DFT results

Calculations on Ru3ThC in Pm-3m with r2SCAN meta-GGA yield a R(450 nm) of 46 %, a R(550 nm) of 44 %, a R(633 nm) of 45 % and a R(650 nm) of 45 %. With r2SCAN meta-GGA, we obtain for Al4NiMg in Cmcm a R(450 nm) of 71 %, a R(550 nm) of 69 %, a R(633 nm) of 69 % and a R(650 nm) of 69 %. With r2SCAN meta-GGA, we obtain for Rh5MoMg2B2 in P4/mbm a R(450 nm) of 56 %, a R(550 nm) of 50 %, a R(633 nm) of 49 % and a R(650 nm) of 49 %. With r2SCAN meta-GGA, we obtain for NbSrO3 in P4/mbm a R(450 nm) of 4 %, a R(550 nm) of 20 %, a R(633 nm) of 81 % and a R(650 nm) of 83 %. Calculations on Co3InSnS2 in R-3m with r2SCAN meta-GGA yield a R(450 nm) of 41 %, a R(550 nm) of 41 %, a R(633 nm) of 43 % and a R(650 nm) of 44 %. With r2SCAN meta-GGA, we obtain for InCuSc2 in Fm-3m a R(450 nm) of 39 %, a R(550 nm) of 46 %, a R(633 nm) of 49 % and a R(650 nm) of 49 %. Calculations on Rh4AsP in R-3m with r2SCAN meta-GGA yield a R(450 nm) of 47 %, a R(550 nm) of 49 %, a R(633 nm) of 49 % and a R(650 nm) of 49 %. Calculations on In3Ag2IrY3 in P-62m with r2SCAN meta-GGA yield a R(450 nm) of 46 %, a R(550 nm) of 57 %, a R(633 nm) of 49 % and a R(650 nm) of 48 %.